[r2SCAN+rVV10] short-circuited Mo(110)/Hf0.5Zr0.5O2(001)/Mo(110) capacitor with a polar Pca2_1 film, 8 cation planes thick, ordered alloy, bcc Mo strained to fit the film, abrupt single-domain model, polarization counted from cubic fluorite, with 1/2 O added for each outermost cation at its top interface, polarized away from the top interface, at the interface that the polarization points toward (remark: not checked against measurements; the film reconstructed here): interfacial O–Mo contact density (O in the film, Mo in the electrode) = 11.4 per nm², d_min(O_film–Mo_electrode) = 2.11 Å, mean interfacial bond length between film O and electrode Mo = 2.18 Å, interfacial Hf–Mo contact density (Hf in the film, Mo in the electrode) = 13.9 per nm², d_min(Hf_film–Mo_electrode) = 2.78 Å, mean interfacial bond length between film Hf and electrode Mo = 3.27 Å